Computed values

Calculations on tetragonal Fe₇CoN₂ (I4/mmm) with rev-vdW-DF2 yield a computed band gap of 0.00 eV.